| Compound | System | Theory | Remark | N 1s BE (vs. E<sub>vac</sub> of the adsorbate-free surface, one-point calibration to experiment) [eV] | N 1s core-level shift with respect to the substrate line [eV] |
|---|---|---|---|---|---|
| bare β-Si3N4(0001) | N atom (in C6H18N3Si; bonded to 2 C and Si) of reacted SiH(NMe2)3 (split into C6H18N3Si (on N and Si) and H (on N)), coverage 0.67 per nm² | PBEsol ΔSCF on r2SCAN+rVV10 geometries | its lab check passed, but had no case like this; the surface is metastable, as it has a lower form; other products may be lower | 404.01 | 1.20 |